DFT results

[r²SCAN+rVV10] amorphous HfOF2, reaction Hf(NH3)2* + 4 F* → Hf vacancy + HfF4(NH3)2(g) at a top Hf atom (originally bonded to 6 F), 1.39 nm² cell (remark: not checked against measurements; a state may be metastable; one site of one small amorphous model): energy change on desorption of the etch product = 3.84 eV
[HSE06-D3(BJ)//r²SCAN+rVV10] fluorinated (1̄11) surface of monoclinic ZrO₂ with 18.0 F atoms per nm², reaction Zr(OH)3* + F* → Zr vacancy + ZrF(OH)3(g) at a top Zr atom (originally bonded to 6 F; already out on the surface, 6.4 Å from its lattice site), in a rebuilt form of the surface, 1.33 nm² cell (remark: not checked against measurements; a state may be metastable; includes a rearrangement of the surface; the surface has many rebuilt forms, and lower ones may exist; the surface is metastable, as it has a lower form): energy change on desorption of the etch product = 3.36 eV
[rev-vdW-DF2//r²SCAN+rVV10] CaF₂ (111) surface, reaction CaI2* → Ca vacancy + CaI2(g) at a top Ca atom (originally bonded to 7 F), 1.52 nm² cell (remark: not checked against measurements; a state may be metastable): energy change on desorption of the etch product = 5.53 eV
[r²SCAN+rVV10] fluorinated α-Al₂O₃(0001) with 15.3 F/nm², reaction Al(NH2)2* + F* → Al vacancy + AlF(NH2)2(g) at a top Al atom (originally bonded to 3 O and 3 F), 1.37 nm² cell (remark: not checked against measurements; a state may be metastable): energy change on desorption of the etch product = 4.97 eV
[r²SCAN+rVV10] MnCl2(10-14), reaction Mn(SCH3)2* → Mn vacancy + Mn(SCH3)2(g) at a top Mn atom (originally bonded to 5 Cl), 1.58 nm² cell (remark: not checked against measurements): energy change on desorption of the etch product = 3.51 eV
[RPBE//r²SCAN+rVV10] β-ZrF₄(100) with one ZrF₄ adunit, reaction Zr(tfac)* + 3 F* → ZrF3(tfac)(g) (tfac = trifluoroacetylacetonate) at the added Zr atom (originally bonded to 6 F), 1.54 nm² cell (remark: not checked against measurements): energy change on desorption of the etch product = -0.13 eV
[RPBE//r²SCAN+rVV10] FeCl₂ (101̄4) surface, reaction Fe(CH3)* + Cl* → Fe vacancy + FeCl(CH3)(g) at a top Fe atom (originally bonded to 5 Cl), 1.50 nm² cell (remark: not checked against measurements; includes a rearrangement of the surface; its electronic state is in doubt; the vacancy's form may be peculiar to r2SCAN+rVV10): energy change on desorption of the etch product = -0.19 eV
[rev-vdW-DF2//r²SCAN+rVV10] a-HfF₄, reaction Hf(C2H5)4* → Hf vacancy + Hf(C2H5)4(g) at a top Hf atom (originally bonded to 6 F), 1.39 nm² cell (remark: not checked against measurements; one site of one small amorphous model): energy change on desorption of the etch product = 1.23 eV
[RPBE//r²SCAN+rVV10] chlorinated monoclinic HfO₂(1̄11) surface at a Cl coverage of 9.2 nm⁻², reaction Hf(OiPr)2* + 2 Cl* → Hf vacancy + HfCl2(OiPr)2(g) at a top Hf atom (originally bonded to 4 O and 3 Cl), 1.31 nm² cell (remark: not checked against measurements; includes the strain of a crowded layer; may include a rearrangement of the surface): energy change on desorption of the etch product = -0.37 eV
[HSE06-D3(BJ)//r²SCAN+rVV10] CuCl₂ (001) surface, reaction Cu(SMe2)2* + 2 Cl* → Cu vacancy + CuCl2(SMe2)2(g) at a top Cu atom (originally bonded to 4 Cl), 1.67 nm² cell (remark: not checked against measurements; a lower magnetic state may exist; a state may be metastable; its electronic state is in doubt): energy change on desorption of the etch product = 2.20 eV
[RPBE//r²SCAN+rVV10] CuBr (110) surface, reaction Cu(NH3)2* + Br* → Cu vacancy + CuBr(NH3)2(g) at a top Cu atom (originally bonded to 3 Br), 1.78 nm² cell (remark: not checked against measurements; a state is an ion pair, not a neutral adsorbed molecule; the whole slab distorted, so it may not be the real surface): energy change on desorption of the etch product = 0.87 eV
[r²SCAN+rVV10] fluorinated β-Ga2O3(010), with 11.6 F per nm², reaction Ga(acnac)3* → Ga vacancy + Ga(acnac)3(g) (acnac = 4-iminopent-2-en-2-olate) at a top Ga atom (originally bonded to 3 F and 2 O), 1.37 nm² cell (remark: not checked against measurements; a state may be metastable; the surface is metastable, as it has a lower form): energy change on desorption of the etch product = 6.13 eV
[RPBE//r²SCAN+rVV10] AgCl (100) surface, reaction Ag(HCOO)* → Ag vacancy + Ag(HCOO)(g) at a top Ag atom (originally bonded to 4 Cl), 1.81 nm² cell (remark: not checked against measurements; the whole slab distorted, so it may not be the real surface): energy change on desorption of the etch product = 0.53 eV
[RPBE//r²SCAN+rVV10] HfF4(100) with one added HfF4 unit, reaction Hf(Me2amd)3* + F* → HfF(Me2amd)3(g) (Me2amd = N,N'-dimethylacetamidinate) at the added Hf atom (originally bonded to 6 F), 1.52 nm² cell (remark: not checked against measurements; a state may be metastable): energy change on desorption of the etch product = 0.19 eV
[r²SCAN+rVV10] MgF₂ (110) surface, reaction Mg(OCH3)2* → Mg vacancy + Mg(OCH3)2(g) at a top Mg atom (originally bonded to 5 F), 1.58 nm² cell (remark: not checked against measurements; a state may be metastable): energy change on desorption of the etch product = 6.20 eV
[HSE06-D3(BJ)//r²SCAN+rVV10] PbF₂ (β polymorph), (111) surface, reaction Pb(Me2amd)2* → Pb vacancy + Pb(Me2amd)2(g) (Me2amd = N,N'-dimethylacetamidinate) at a top Pb atom (originally bonded to 7 F), 1.35 nm² cell (remark: not checked against measurements; may include a rearrangement of the surface; the vacancy's form may be peculiar to r2SCAN+rVV10): energy change on desorption of the etch product = 2.13 eV
[HSE06-D3(BJ)//r²SCAN+rVV10] fluorinated MgO(111), with 13.1 F per nm², reaction MgCl* + F* → Mg vacancy + MgFCl(g) at a top Mg atom (originally bonded to 3 O and 3 F), 1.22 nm² cell (remark: not checked against measurements): energy change on desorption of the etch product = 6.35 eV
[HSE06-D3(BJ)//r²SCAN+rVV10] bare hexagonal La2O3(0001), reaction La(CH3COO)3* + 3 H* (on O) → La vacancy holding 3 H + La(CH3COO)3(g) at a top La atom (originally bonded to 6 O), 1.20 nm² cell (remark: not checked against measurements; a state may be metastable): energy change on desorption of the etch product = 5.17 eV
[RPBE//r²SCAN+rVV10] LaF₃ (0001) surface, reaction La(SCH3)3* → La vacancy + La(SCH3)3(g) at a top La atom (originally bonded to 9 F), 1.33 nm² cell (remark: not checked against measurements): energy change on desorption of the etch product = 2.75 eV
[ωB97M-V//r²SCAN+rVV10] F-covered bixbyite In₂O₃(111) with 3.4 F atoms per nm², reaction In(NH2)2* + F* → In vacancy + InF(NH2)2(g) at a top In atom (originally bonded to 3 O and 3 F), 1.78 nm² cell (remark: not checked against measurements): energy change on desorption of the etch product = 6.13 eV
[rev-vdW-DF2//r²SCAN+rVV10] GaF₃(011̄2) plus one GaF₃ unit, reaction GaI* + 2 F* → GaF2I(g) at the added Ga atom (originally bonded to 6 F), 2.01 nm² cell (remark: not checked against measurements): energy change on desorption of the etch product = 2.07 eV
[rev-vdW-DF2//r²SCAN+rVV10] LaCl₃ (101̄0) surface, reaction LaI2* + Cl* → La vacancy + LaClI2(g) at a top La atom (originally bonded to 8 Cl), 1.96 nm² cell (remark: not checked against measurements): energy change on desorption of the etch product = 4.65 eV
[ωB97M-V//r²SCAN+rVV10] alpha-AlF₃ (011̄2) slab with one surplus AlF₃ formula unit on the surface, reaction Al(CH3CN)2* + 3 F* → AlF3(CH3CN)2(g) at the added Al atom (originally bonded to 5 F), 1.92 nm² cell (remark: not checked against measurements; a state may be metastable): energy change on desorption of the etch product = 3.89 eV
[r²SCAN+rVV10] Ni(111) with an adatom, reaction NiCl2(py)* → NiCl2(py)(g) (py = pyridine) at the added Ni atom (originally bonded to 3 Ni), 1.30 nm² cell (remark: not checked against measurements; a state may be metastable): energy change on desorption of the etch product = 4.07 eV
[HSE06-D3(BJ)//r²SCAN+rVV10] F-covered bixbyite Y₂O₃(111) with 3.1 F atoms per nm², reaction YH3* → Y vacancy + YH3(g) at a top Y atom (originally bonded to 3 O and 3 F), 1.94 nm² cell (remark: not checked against measurements): energy change on desorption of the etch product = 8.78 eV
[rev-vdW-DF2//r²SCAN+rVV10] InF₃ (011̄2) surface, reaction In(OiPr)2* + F* → In vacancy + InF(OiPr)2(g) at a top In atom (originally bonded to 6 F), 1.17 nm² cell (remark: not checked against measurements; a state may be metastable): energy change on desorption of the etch product = 4.50 eV
[RPBE//r²SCAN+rVV10] fivefold-coordinated site on ScF₃(100), reaction Sc(OiPr)2* + F* → Sc vacancy + ScF(OiPr)2(g) at a top Sc atom (originally bonded to 5 F), 1.62 nm² cell (remark: not checked against measurements; a state may be metastable; includes a rearrangement of the surface; the vacancy's form may be peculiar to r2SCAN+rVV10): energy change on desorption of the etch product = 3.57 eV
[HSE06-D3(BJ)//r²SCAN+rVV10] anatase TiO₂(101) fluorinated to 10.3 F per nm², reaction Ti(HCOO)2* + 2 F* → Ti vacancy + TiF2(HCOO)2(g) at a top Ti atom (originally bonded to 4 O and 2 F), 1.16 nm² cell (remark: not checked against measurements): energy change on desorption of the etch product = 3.54 eV
[HSE06-D3(BJ)//r²SCAN+rVV10] SnF₄ (001) surface, reaction Sn(OH)2* + 2 F* → Sn vacancy + SnF2(OH)2(g) at a top Sn atom (originally bonded to 6 F), 1.65 nm² cell (remark: not checked against measurements): energy change on desorption of the etch product = 4.63 eV
[RPBE//r²SCAN+rVV10] CrF3(01-12) at its fivefold site, reaction Cr(CH3)2* + F* → Cr vacancy + CrF(CH3)2(g) at a top Cr atom (originally bonded to 5 F), 1.27 nm² cell (remark: not checked against measurements; a state may be metastable; includes a rearrangement of the surface; its electronic state is in doubt): energy change on desorption of the etch product = 1.49 eV
[HSE06-D3(BJ)//r²SCAN+rVV10] MgCl₂ (101̄4) surface, reaction Mg(SCH3)2* → Mg vacancy + Mg(SCH3)2(g) at a top Mg atom (originally bonded to 5 Cl), 1.56 nm² cell (remark: not checked against measurements): energy change on desorption of the etch product = 4.15 eV
[r²SCAN+rVV10] fluorinated (110) face of rutile-phase SnO₂ carrying 9.3 fluorine atoms per square nanometer, reaction Sn(SCH3)3* + F* → Sn vacancy + SnF(SCH3)3(g) at a top Sn atom (originally bonded to 5 O and 1 F), 1.29 nm² cell (remark: not checked against measurements; a state may be metastable; sensitive to the slab's thickness): energy change on desorption of the etch product = 3.75 eV